1. amorphous SiO₂ surface with an OH density of 4.1 nm⁻², reaction O-H* + HfCp2Cl2 → O-Hf(C5H5)2Cl* + HCl (HfCp2Cl2 = dichlorobis(cyclopentadienyl)hafnium) at a full inhibitor layer of (dimethylamino)trimethylsilane (bound by SiMe3(NMe2) + H* → SiC3H9* + C2H7N; 2.8 per nm²), 1.45 nm² supercell, gas pressure 10 Pa: transition-state theory on HSE06-D3(BJ)//r²SCAN+rVV10 (remark: not checked against measurements; a higher saddle may lie on the way; one patch of a glass that a learned potential made; the slab has a lower form; with estimated vibrations) log10 of the site-normalized net reaction rate in s⁻¹ at 150 °C, with competing channels neglected -33.7, log10 of the site-normalized net reaction rate in s⁻¹ at 250 °C, with competing channels neglected -27.8, log10 of the site-normalized net reaction rate in s⁻¹ at 350 °C, with competing channels neglected -23.9
2. Na (single atom) / free-standing pristine 1L GaSe: RPBE on r²SCAN+rVV10 geometries (remark: not checked against measurements) cross-layer diffusion barrier starting at the landing site 1.72 eV
3. wurtzite AlN with O on 6.25% of the anion sites and compensating vacancies on 2.08% of the cation sites, (0001) film at -1% biaxial strain, Al47N45O3 cell, single domain: r²SCAN+rVV10 (remark: not checked against measurements) e33 1.30 C m⁻², e31 -0.69 C m⁻², e15 -0.39 C m⁻², e31,eff of a substrate-clamped thin film -1.04 C m⁻²
4. gas-phase reaction RuCpCl(CO)2 → RuCpCl(CO) + CO: a collision-limit estimate on CCSD(T)//PBE0-D3(BJ) (remark: not checked against measurements) log10 of the upper limit to the high-pressure-limit rate constant (s⁻¹) at 200 °C 2.1, log10 of the upper limit to the high-pressure-limit rate constant (s⁻¹) at 300 °C 4.9, log10 of the upper limit to the high-pressure-limit rate constant (s⁻¹) at 400 °C 6.8
5. 180°-twisted (antiparallel) ZrSe₂ bilayer whose stacking slides from AbC AcB to AbC BaC, under a normal load of 8 GPa, stacking sequence read from the bottom, uppercase = anion: rev-vdW-DF2 (remark: not checked against measurements; sensitive to the choice of valence shells) formation energy of a shear domain wall within the FK model 1.310 eV/nm, tensile domain-wall energy per unit length in the FK model 2.057 eV/nm, FK-model width of a tensile domain boundary 3.19 nm
6. adsorbate-free Ru (0001) facet, C atom (in CH3Al; bonded to 3 H and Al) of reacted AlMe2Cl (split into CH3Al (on Ru), CH3 (on Ru) and Cl (on Ru)), surface concentration Γ = 0.99 nm⁻²: RPBE ΔSCF on r²SCAN+rVV10 geometries (remark: not checked against measurements; other products may be lower) C 1s CLS (reference: C bonded to 3 H and Al in AlMe2Cl gas, WF of the adsorbate-free surface added) -1.51 eV
7. Ta (Im3̄m, cubic), pulled along [100] under a steady isostatic pressure of 8 GPa, otherwise free to deform, stress and strain zeroed after pressurization: PBEsol true stress σ at a tensile strain of 15% 16.9 GPa, true stress σ at a tensile strain of 16.7% 17.2 GPa, true stress σ at a tensile strain of 17.5% 17.2 GPa, true stress σ at a tensile strain of 18.8% 16.6 GPa, true stress σ at a tensile strain of 20% 15.5 GPa
8. monoclinic Ga₂O₃, vacancy–hydrogen complex (V_Ga–Hᵢ), charge -1, at a 4-fold site of Ga, Cs symmetry, local vibrational mode: the 2nd highest of 2, a bend or wag of H across its bond to O: r²SCAN change in harmonic vibrational frequency on ¹⁸O labelling of one ¹⁶O lying 0.97 Å from the H of the defect -6.0 cm^-1
9. tetragonal-phase (P4mm) KNbO₃(001) with SrO-terminated SrRuO₃(001) top and bottom contacts shorted together, 17 cation planes thick, ending in NbO2, cubic perovskite SrRuO3 strained to fit the film, abrupt single-domain model, planes counted from the interface that the polarization points away from: r²SCAN+rVV10 (remark: not checked against measurements) average cation Bader charge in cation layer 13 2.85 e, average cation Bader charge in cation layer 14 0.83 e, average cation Bader charge in cation layer 15 2.84 e, average cation Bader charge in cation layer 16 0.83 e, average cation Bader charge in cation layer 17 2.80 e
10. MoI₃ on Si-terminated h-MoSi₂(101̄1): detailed balance with unit sticking on RPBE//rev-vdW-DF2 (remark: the same calculation in rev-vdW-DF2 missed its lab check on binding energies; the surface itself rearranges; some starts fell apart, so it may be short-lived) log10 k_des(200 °C) in s⁻¹ -7.8, log10 k_des(300 °C) in s⁻¹ -3.2, log10 k_des(400 °C) in s⁻¹ 0.0
11. the aqueous cleavage of the Si-N bond of Si(OH)2-NH in the ring Si(OH)2NH(SiH2NH)2 (a cluster model of silicon nitride) by HF2⁻, 3 further explicit waters, etchant at 1 mol/L, associative path: B3LYP-D4/C-PCM (remark: this method missed its lab check; ωB97M-V's Si-N barriers are far below those from measured etch rates) Gibbs free energy increase at 25 °C between the two points that define the ωB97M-V barrier 67.7 kJ/mol
12. Al (Fm-3m), free-standing 1.38 nm thick (111) film, 6 atomic layers, 300 K, current along [10-1], by projection on atomic spheres: r²SCAN proportion of the total ballistic conductance G_bal in atomic plane 1, counting from the top 18.1 %, proportion of the total ballistic conductance G_bal in atomic plane 2, counting from the top 16.3 %, proportion of the total ballistic conductance G_bal in atomic plane 3, counting from the top 15.6 %